Zr-Cu-In-Ga compound Zr10Cu4InGa [No. 65] | PET-MAD-S 1.6 (machine-learned potential) (remark: doubtful: it relaxed to a cell whose proportions differ from the given one's by over 8%) | cell volume per atom: 19.2 Å3/atom
Ir7Co [Fm-3m], Pd substituting for Co, 1 in 4 | DFT-r2SCAN | DOS within ~0.4 eV of EF: 0.926 states/eV per atom | degree of spin polarisation around EF: 1.85 % | largest atomic spin magnetic moment: 2.247 μB